Simulation summary

Calculations on MnP-type platinum monogermanide with r2SCAN yield a shear modulus of 63.0 GPa, a Young's modulus of 167 GPa, a Poisson ratio of 0.33, a density of 13.5 g/cm³, a hydrostatic bulk modulus of 160 GPa and a universal anisotropy index of 0.23.
With r2SCAN, we obtain for BaCu₂Zn₂ [C2/c] an elastic constant (C46) of 7.7 GPa.